rev-vdW-DF2 predicts that ruthenium–ligand bond scission Ru(CH$_3$C(O)CHC(CH$_2$)O)* → Ru* + CH$_3$C(O)CHC(CH$_2$)O* on Al/Ru-terminated RuAl(110) (remark: the saddle has no imaginary mode on a rigid slab) has a Ru-O distance in the transition state (breaking bond) of 2.33 Å, a net Bader charge on the adsorbate in the transition state of -2.04 e and a zero-point correction to the forward barrier of 0.00 eV.